Calculated properties

Q: What does r2SCAN give for Hf on In's site in zinc-blende InAs [F-43m] (charge +1)?
A: The Hf–As distance to the 4 nearest As neighbors is 2.59 angstrom.

Task: estimate the PBEsol result for Hf incorporated on the Al sublattice (HfAl) in cubic aluminium arsenide (charge +1).
Answer: Hf–As distance to the 4 nearest As neighbors 2.56 angstrom and radial force constant k_r between Hf and each of its 4 nearest As neighbours 8.5 eV/Å²